First-principles data

Q: What does DD-RSH-CAM + a hydrogenic model with r2SCAN's band mass give for C on As's site in cubic BAs (space group F-43m) (remark: this method missed its lab check)?
A: The (1−/0) CTL above the VBM is 0.07 eV and the (1−/0) CTL below the CBM is 1.72 eV.

Task: estimate the HSEsol result for a substitutional Ag impurity at the Ga site in wurtzite GaN (charge-state-specific ground-state geometry) (remark: not checked against measurements).
Answer: (1−/0) CTL above the VBM 1.27 eV, rate of change with pressure of ET − EV for the (0/-1) level 4 meV/GPa and rate of change with pressure of EC − ET for the (0/-1) level 32 meV/GPa